Simulation summary

Task: estimate the r²SCAN result for tetragonal Ra4Hg (space group I4/m).
Answer: calculated density 6.31 g/cm^3, cohesive energy of the solid 1.45 eV/atom and D(EF) 1.333 per eV per atom

Q: What does r²SCAN+U give for orthorhombic Li2CoF4 (space group Cmmm)?
A: The calculated density is 3.39 g/cm^3 and the decomposition energy (negative if stable) is 80 meV per atom.

Q: What does r²SCAN give for PdAg15H2 (space group I4/mmm)?
A: The calculated density is 10.21 g/cm^3, the cohesive energy of the solid is 2.85 eV/atom and the D(EF) is 0.248 per eV per atom.

Task: estimate the optB86b-vdW result for hexagonal NaSnN (space group P6_3mc).
Answer: calculated density 4.92 g/cm^3 and decomposition energy (negative if stable) -1 meV per atom

Q: What does r²SCAN give for hexagonal CaGaGe (space group P6_3/mmc)?
A: The calculated density is 4.56 g/cm^3, the decomposition energy (negative if stable) is -22 meV per atom, the cohesive energy of the solid is 3.55 eV/atom and the D(EF) is 0.23 per eV per atom.

Q: What does r²SCAN+rVV10 give for K2LiCoCl6 (space group P-3m1)?
A: The calculated density is 2.60 g/cm^3, the decomposition energy (negative if stable) is -2 meV per atom and the cohesive energy of the solid is 3.37 eV/atom.

Q: What does r²SCAN give for rhombohedral Nb2In7C (space group R-3m)?
A: The calculated density is 7.56 g/cm^3, the cohesive energy of the solid is 3.91 eV/atom and the D(EF) is 0.355 per eV per atom.

Q: What does r²SCAN give for tetragonal LaBi2O4I (space group P4/mmm)?
A: The calculated density is 7.89 g/cm^3, the decomposition energy (negative if stable) is -55 meV per atom and the cohesive energy of the solid is 4.69 eV/atom.

Task: estimate the r²SCAN result for rhombohedral Bi2MgO3(TeO3) (space group R3).
Answer: calculated density 6.71 g/cm^3, decomposition energy (negative if stable) 117 meV per atom and cohesive energy of the solid 4.05 eV/atom

Task: estimate the r²SCAN result for monoclinic caustic soda (space group P2_1).
Answer: calculated density 2.25 g/cm^3, decomposition energy (negative if stable) -136 meV per atom and cohesive energy of the solid 3.52 eV/atom
Measurements on NaOH (Cmcm) find a density of 2.03 g/cm³ and a cohesive energy of 999.75 kJ/mol (298 K).

Task: estimate the r²SCAN result for cubic AgTeS (space group P2_13).
Answer: calculated density 6.13 g/cm^3, decomposition energy (negative if stable) 46 meV per atom, cohesive energy of the solid 2.73 eV/atom and D(EF) 0.57 per eV per atom

Q: What does r²SCAN+rVV10 give for Ba(IO3)(NO3) (space group Cm)?
A: The calculated density is 4.20 g/cm^3 and the cohesive energy of the solid is 3.98 eV/atom.

Q: What does optB86b-vdW give for NH4NO3 (space group Cmm2)?
A: The calculated density is 1.66 g/cm^3 and the decomposition energy (negative if stable) is 226 meV per atom.
In experiments on NH4NO3 (β, Pmmn), the density is 1.725 g/cm³ (293 K).

Task: estimate the r²SCAN result for orthorhombic Na2(BF4)(BH4) (space group Amm2).
Answer: calculated density 1.85 g/cm^3 and cohesive energy of the solid 4.04 eV/atom

Q: What does r²SCAN give for Li10Ti2Si3O15 (space group Cmc21)?
A: The calculated density is 2.64 g/cm^3, the decomposition energy (negative if stable) is 36 meV per atom and the cohesive energy of the solid is 5.48 eV/atom.